| Crystal | Space group | System | Theory | Remark | Result |
|---|---|---|---|---|---|
| elemental rhodium (Rh) | Fm-3m, No. 225 | atomic O adsorbate on the (111)-oriented surface, unreconstructed vicinal (332) surface, close-packed B-type steps (triangular microfacet), terrace width 12.3 Å, one O atom per 8.0 Å of step length | r2SCAN+rVV10 on rescaled PBEsol geometries | not checked against measurements; run without spin, though the metal is nearly magnetic | step-edge binding energy Eb (most favourable terrace site to most favourable step site, positive for attraction to the step) 0.15 eV; change in step line energy upon O segregation from the terrace to the step edge -18 meV/Å; log₁₀(θ_step/θ_terrace) for the most favorable step and terrace sites in the dilute Boltzmann limit at 25 °C 2.5; log₁₀(θ_step/θ_terrace) for the most favorable step and terrace sites in the dilute Boltzmann limit at 200 °C 1.6; log₁₀(θ_step/θ_terrace) for the most favorable step and terrace sites in the dilute Boltzmann limit at 400 °C 1.1 |
| a-SiO2 with 4.1 F/nm² | - | RuO4 adsorbed, 1.45 nm² supercell | ωB97M-V//r2SCAN+rVV10 | not checked against measurements; one patch of a glass that a learned potential made; the slab has a lower form | adsorption energy of the intact molecule, negative when bound -0.50 eV |